{"compound": "CsK4ClI4", "space_group": "Immm", "method": "revTPSS", "remark": "doubtful: it includes the strain energy of another functional's geometry", "energy of mixing from Cs5ClI4 and K5ClI4 in the Immm structure [meV/atom]": 8.611}